We ran r2SCAN on an O atom (neighbours Ga at 1.84 Å (which has 4 O), Ga at 1.93 Å (4 O), Ga at 1.95 Å (4 O); 2.48 Å from the defect) at an O vacancy (charge +1; the missing O was bonded to 1 In and 2 Ga; nearest metals In at 1.9 Å, Ga at 1.9 Å, Ga at 2.3 Å, Ga at 3.1 Å and Ga at 3.7 Å) in amorphous In-Ga-O with In:Ga = 1:2 (remark: not checked against measurements; a learned potential made the glass; this form is never the stable one in HSE06) and found that its ¹⁷O isotropic hfcc is -81.0 MHz, its principal value of A(¹⁷O) with the smallest magnitude is -72.0 MHz, its principal ¹⁷O hyperfine coupling constant of intermediate magnitude is -73.0 MHz and its ¹⁷O hyperfine principal value (largest in magnitude) is -98.0 MHz.
When an O atom (neighbours Ga at 1.83 Å (which has 4 O), Ga at 1.86 Å (3 O), In at 2.22 Å (6 O); 3.11 Å from the defect) at an O vacancy (charge +1; the missing O was bonded to 2 In and 1 Ga; nearest metals In at 2.4 Å, In at 2.5 Å, Ga at 3.1 Å, Ga at 3.1 Å and In at 3.5 Å) in low-density amorphous InGaZnO<sub>4</sub> (5.24 g/cm³) is calculated with LAK on r²SCAN geometries (remark: not checked against measurements; a learned potential made the glass; this form is never the stable one in HSE06), the ¹⁷O isotropic hfcc is -56.4 MHz, the principal value of A(¹⁷O) with the smallest magnitude is -45.6 MHz, the principal ¹⁷O hyperfine coupling constant of intermediate magnitude is -45.8 MHz and the ¹⁷O hyperfine principal value (largest in magnitude) is -77.7 MHz.
We ran HSE06 on r²SCAN geometries on an O atom (neighbours Zn at 2.00 Å (which has 5 O), In at 2.21 Å (6 O), In at 2.24 Å (6 O), Zn at 2.36 Å (6 O); 2.41 Å from the defect) at interstitial H (charge 0; as H on metal; nearest metals Zn at 1.7 Å, In at 2.1 Å, In at 2.4 Å, In at 3.0 Å and In at 3.3 Å) in amorphous In-Zn oxide (In:Zn = 1:1) (remark: a learned potential made the glass; the structure isn't a minimum in HSE06; this form is never the stable one in HSE06) and found that its ¹⁷O isotropic hfcc is -30.2 MHz, its principal value of A(¹⁷O) with the smallest magnitude is -1.6 MHz, its principal ¹⁷O hyperfine coupling constant of intermediate magnitude is -2.2 MHz and its ¹⁷O hyperfine principal value (largest in magnitude) is -86.6 MHz.
We ran HSE06 on r²SCAN geometries on an O atom (neighbours Zn at 1.92 Å (which has 3 O), Zn at 1.94 Å (4 O), Zn at 2.00 Å (4 O), Zn at 2.15 Å (5 O); 3.61 Å from the defect) at an O vacancy (charge +1; the missing O was bonded to 5 Zn; nearest metals Zn at 2.2 Å, Zn at 2.2 Å, Zn at 2.3 Å, Zn at 2.4 Å and Zn at 2.7 Å) in amorphous Ga-Zn-O with Ga:Zn = 1:5 (remark: not checked against measurements; a learned potential made the glass; it may ionize in a larger cell; this form is never the stable one in HSE06) and found that its ¹⁷O isotropic hfcc is -39.7 MHz, its principal value of A(¹⁷O) with the smallest magnitude is -30.2 MHz, its principal ¹⁷O hyperfine coupling constant of intermediate magnitude is -30.5 MHz and its ¹⁷O hyperfine principal value (largest in magnitude) is -58.4 MHz.
When an O atom (neighbours Ga at 1.84 Å (which has 4 O), Zn at 1.96 Å (4 O), Zn at 2.01 Å (4 O); H at 2.17 Å; 2.17 Å from the defect) at interstitial H (charge 0; as H on metal; nearest metals Zn at 1.8 Å, Zn at 2.3 Å, Zn at 2.4 Å, Ga at 2.7 Å and Ga at 2.8 Å) in amorphous Ga-Zn oxide (Ga:Zn = 1:2) is calculated with r2SCAN (remark: a learned potential made the glass; the structure isn't a minimum in HSE06; this form is never the stable one in HSE06), the ¹⁷O isotropic hfcc is -63.0 MHz, the principal value of A(¹⁷O) with the smallest magnitude is -30.0 MHz, the principal ¹⁷O hyperfine coupling constant of intermediate magnitude is -30.0 MHz and the ¹⁷O hyperfine principal value (largest in magnitude) is -129 MHz.
We ran HSE06 on r²SCAN geometries on an O atom (neighbours Ga at 1.86 Å (which has 3 O), Zn at 2.00 Å (4 O), Zn at 2.10 Å (5 O), In at 2.19 Å (5 O); 2.54 Å from the defect) at an O vacancy (charge +1; the missing O was bonded to 2 Ga and 1 Zn; nearest metals Ga at 1.8 Å, Ga at 1.8 Å, Zn at 2.1 Å, Ga at 2.9 Å and Zn at 3.5 Å) in amorphous phase of In-Ga-Zn-O with 1:3:2 cation stoichiometry (remark: not checked against measurements; a learned potential made the glass; this form is never the stable one in HSE06) and found that its ¹⁷O isotropic hfcc is -29.0 MHz, its principal value of A(¹⁷O) with the smallest magnitude is -14.3 MHz, its principal ¹⁷O hyperfine coupling constant of intermediate magnitude is -14.4 MHz and its ¹⁷O hyperfine principal value (largest in magnitude) is -58.3 MHz.
When an O atom (neighbours Zn at 1.92 Å (which has 4 O), Zn at 1.93 Å (5 O), Zn at 1.99 Å (4 O), Zn at 2.07 Å (4 O); 2.49 Å from the defect) at interstitial H (charge 0; as H on metal; nearest metals Zn at 1.7 Å, Zn at 2.4 Å, Ga at 2.6 Å, Zn at 2.9 Å and Ga at 3.0 Å) in amorphous Ga-Zn-O with Ga:Zn = 1:1 is calculated with LAK on r²SCAN geometries (remark: a learned potential made the glass; this form is never the stable one in HSE06), the ¹⁷O isotropic hfcc is -49.2 MHz, the principal value of A(¹⁷O) with the smallest magnitude is -27.5 MHz, the principal ¹⁷O hyperfine coupling constant of intermediate magnitude is -27.6 MHz and the ¹⁷O hyperfine principal value (largest in magnitude) is -92.6 MHz.
We ran LAK on r²SCAN geometries on an O atom (neighbours Ga at 1.85 Å (which has 3 O), Ga at 1.85 Å (4 O), Zn at 2.00 Å (4 O); 2.86 Å from the defect) at an O vacancy (charge +1; the missing O was bonded to 1 In, 2 Ga and 1 Zn; nearest metals Ga at 1.8 Å, Zn at 2.3 Å, Ga at 2.4 Å, In at 2.5 Å and Ga at 3.6 Å) in amorphous phase of In-Ga-Zn-O with 1:2:1 cation stoichiometry (remark: not checked against measurements; a learned potential made the glass; this form is never the stable one in HSE06) and found that its ¹⁷O isotropic hfcc is -49.6 MHz, its principal value of A(¹⁷O) with the smallest magnitude is -36.9 MHz, its principal ¹⁷O hyperfine coupling constant of intermediate magnitude is -37.1 MHz and its ¹⁷O hyperfine principal value (largest in magnitude) is -74.8 MHz.
We ran r2SCAN on an O atom (neighbours Ga at 1.80 Å (which has 4 O), Zn at 1.91 Å (4 O), Zn at 2.00 Å (4 O); 2.57 Å from the defect) at interstitial H (charge 0; as H on metal; nearest metals Zn at 1.7 Å, Zn at 1.7 Å, Ga at 2.5 Å, Zn at 2.9 Å and In at 3.4 Å) in amorphous In-Ga-Zn oxide (In:Ga:Zn = 1:3:6) (remark: a learned potential made the glass; the structure isn't a minimum in HSE06; this form is never the stable one in HSE06) and found that its ¹⁷O isotropic hfcc is -11.7 MHz, its principal value of A(¹⁷O) with the smallest magnitude is 3.3 MHz, its principal ¹⁷O hyperfine coupling constant of intermediate magnitude is 3.4 MHz and its ¹⁷O hyperfine principal value (largest in magnitude) is -41.9 MHz.
When an O atom (neighbours Ga at 1.85 Å (which has 3 O), Ga at 1.93 Å (4 O), Ga at 2.04 Å (5 O); 2.67 Å from the defect) at an O vacancy (charge +1; the missing O was bonded to 3 Ga; nearest metals Ga at 1.7 Å, Ga at 1.8 Å, Ga at 2.3 Å, Ga at 2.7 Å and Ga at 3.4 Å) in amorphous In-Ga-O with In:Ga = 1:5 is calculated with HSE06 on r²SCAN geometries (remark: not checked against measurements; a learned potential made the glass; the structure isn't a minimum in HSE06; this form is never the stable one in HSE06), the ¹⁷O isotropic hfcc is -59.6 MHz, the principal value of A(¹⁷O) with the smallest magnitude is -43.4 MHz, the principal ¹⁷O hyperfine coupling constant of intermediate magnitude is -44.8 MHz and the ¹⁷O hyperfine principal value (largest in magnitude) is -90.7 MHz.
When an O atom (neighbours Ga at 1.87 Å (which has 5 O), Zn at 1.87 Å (4 O), Ga at 1.88 Å (3 O); 3.17 Å from the defect) at an O vacancy (charge +1; the missing O was bonded to 3 Ga; nearest metals Ga at 2.0 Å, Ga at 2.4 Å, Ga at 2.5 Å, Ga at 3.1 Å and Zn at 3.5 Å) in amorphous Ga-Zn-O with Ga:Zn = 5:1 is calculated with LAK on r²SCAN geometries (remark: not checked against measurements; a learned potential made the glass; this form is never the stable one in HSE06), the ¹⁷O isotropic hfcc is -65.4 MHz, the principal value of A(¹⁷O) with the smallest magnitude is -52.1 MHz, the principal ¹⁷O hyperfine coupling constant of intermediate magnitude is -52.4 MHz and the ¹⁷O hyperfine principal value (largest in magnitude) is -91.8 MHz.
We ran LAK on r²SCAN geometries on an O atom (neighbours Zn at 1.98 Å (which has 4 O), Zn at 2.00 Å (4 O), Zn at 2.01 Å (3 O), Zn at 2.09 Å (4 O); 2.47 Å from the defect) at an O vacancy (charge +1; the missing O was bonded to 3 Zn; nearest metals Zn at 1.9 Å, Zn at 1.9 Å, Zn at 2.5 Å, Zn at 3.0 Å and Zn at 3.0 Å) in amorphous In-Ga-Zn oxide (In:Ga:Zn = 1:1:4) (remark: not checked against measurements; a learned potential made the glass; it may ionize in a larger cell; this form is never the stable one in HSE06) and found that its ¹⁷O isotropic hfcc is -76.7 MHz, its principal value of A(¹⁷O) with the smallest magnitude is -71.3 MHz, its principal ¹⁷O hyperfine coupling constant of intermediate magnitude is -71.4 MHz and its ¹⁷O hyperfine principal value (largest in magnitude) is -87.4 MHz.
When an O atom (neighbours Zn at 2.04 Å (which has 5 O), Zn at 2.05 Å (5 O), In at 2.12 Å (3 O), In at 2.20 Å (6 O); 2.85 Å from the defect) at an O vacancy holding one H (charge 0; as H on metal; the missing O was bonded to 3 In; nearest metals In at 2.0 Å, In at 2.2 Å, In at 2.4 Å, Zn at 3.4 Å and Zn at 3.5 Å) in amorphous phase of In-Ga-Zn-O with 3:1:2 cation stoichiometry is calculated with HSE06 on r²SCAN geometries (remark: not checked against measurements; a learned potential made the glass; it may ionize in a larger cell; this form is never the stable one in HSE06), the ¹⁷O isotropic hfcc is -49.9 MHz, the principal value of A(¹⁷O) with the smallest magnitude is -40.3 MHz, the principal ¹⁷O hyperfine coupling constant of intermediate magnitude is -40.8 MHz and the ¹⁷O hyperfine principal value (largest in magnitude) is -68.5 MHz.
When an O atom (neighbours Ga at 1.87 Å (which has 3 O), Zn at 2.01 Å (4 O), In at 2.22 Å (5 O), Ga at 2.23 Å (5 O); 2.87 Å from the defect) at an O vacancy (charge +1; the missing O was bonded to 2 Ga and 1 Zn; nearest metals Ga at 1.7 Å, Zn at 2.0 Å, Ga at 2.3 Å, Zn at 3.0 Å and In at 3.1 Å) in amorphous In-Ga-Zn oxide (In:Ga:Zn = 2:1:2) is calculated with HSE06 on r²SCAN geometries (remark: not checked against measurements; a learned potential made the glass; it may ionize in a larger cell; this form is never the stable one in HSE06), the ¹⁷O isotropic hfcc is -80.2 MHz, the principal value of A(¹⁷O) with the smallest magnitude is -70.7 MHz, the principal ¹⁷O hyperfine coupling constant of intermediate magnitude is -71.4 MHz and the ¹⁷O hyperfine principal value (largest in magnitude) is -98.5 MHz.
We ran LAK on r²SCAN geometries on an O atom (neighbours Ga at 1.82 Å (which has 4 O), Ga at 1.89 Å (4 O), In at 2.31 Å (4 O); 2.71 Å from the defect) at an O vacancy (charge +1; the missing O was bonded to 1 In and 2 Ga; nearest metals In at 1.2 Å, Ga at 2.6 Å, Ga at 3.1 Å, Ga at 3.3 Å and Zn at 3.4 Å) in amorphous phase of In-Ga-Zn-O with 1:4:1 cation stoichiometry (remark: not checked against measurements; a learned potential made the glass; this form is never the stable one in HSE06) and found that its ¹⁷O isotropic hfcc is -97.0 MHz, its principal value of A(¹⁷O) with the smallest magnitude is -86.0 MHz, its principal ¹⁷O hyperfine coupling constant of intermediate magnitude is -86.0 MHz and its ¹⁷O hyperfine principal value (largest in magnitude) is -119 MHz.
When an O atom (neighbours Ga at 1.83 Å (which has 4 O), Ga at 1.87 Å (4 O), Ga at 2.02 Å (6 O); 2.6 Å from the defect) at interstitial H (charge 0; as unbonded H; nearest metals Ga at 2.6 Å, Ga at 2.9 Å, Ga at 2.9 Å, Ga at 2.9 Å and Ga at 3.0 Å) in glassy Ga<sub>2</sub>O<sub>3</sub> is calculated with LAK on r²SCAN geometries (remark: a learned potential made the glass; the structure isn't a minimum in HSE06; this form is never the stable one in HSE06), the ¹⁷O isotropic hfcc is -14.9 MHz, the principal value of A(¹⁷O) with the smallest magnitude is -7.8 MHz, the principal ¹⁷O hyperfine coupling constant of intermediate magnitude is -8.0 MHz and the ¹⁷O hyperfine principal value (largest in magnitude) is -29.1 MHz.
When an O atom (neighbours Zn at 1.87 Å (which has 3 O), Zn at 2.01 Å (4 O), In at 2.16 Å (5 O), In at 2.34 Å (6 O); 3.56 Å from the defect) at an O vacancy (charge +1; the missing O was bonded to 2 In, 1 Ga and 1 Zn; nearest metals Ga at 1.8 Å, Zn at 2.0 Å, In at 2.5 Å, In at 3.0 Å and Ga at 3.5 Å) in amorphous phase of In-Ga-Zn-O with 5:1:3 cation stoichiometry is calculated with HSE06 on r²SCAN geometries (remark: not checked against measurements; a learned potential made the glass; this form is never the stable one in HSE06), the ¹⁷O isotropic hfcc is -21.6 MHz, the principal value of A(¹⁷O) with the smallest magnitude is -10.6 MHz, the principal ¹⁷O hyperfine coupling constant of intermediate magnitude is -10.7 MHz and the ¹⁷O hyperfine principal value (largest in magnitude) is -43.5 MHz.